With r2SCAN, we obtain for the bound vacancy–sulfur pair in W [Im-3m] (vacancies in equilibrium, under 1 bar of S2, if no compound forms) (remark: not checked against measurements) a log10 of the equilibrium concentration of dissolved S in atoms per host atom at 100 °C of -31.7, a log10 of the equilibrium concentration of dissolved S in atoms per host atom at 400 °C of -19.2 and a log10 of the equilibrium concentration of dissolved S in atoms per host atom at 800 °C of -13.3.